1. cubic Ta2VFe(110) surface (space group No. 225), 8.7 Å film: HISS work function 4.78 eV